DFT results

low-density amorphous structure of InGaZnO₄ at 4.75 grams per cubic centimetre, O atom (bonded to 1 In, 1 Ga and 1 Zn; 2.74 Å from the defect) at interstitial H (charge -1; as H on metal; nearest metals Ga at 1.6 Å, In at 2.9 Å, Zn at 2.9 Å, In at 3.1 Å and Zn at 3.1 Å); r²SCAN (remark: not checked against measurements; a learned potential made the glass; the structure isn't a minimum in HSE06; usually not the lowest form at this charge; includes a lasting rearrangement of the glass; without the cell's charged background, about 0.2 eV higher per unit of positive charge; with the core hole its sign may differ); O 1s binding energy shift without final-state effects, relative to the O average in the defect-free film: -0.64 eV; defect-induced initial-state shift in the O 1s binding energy of the same atom: -0.06 eV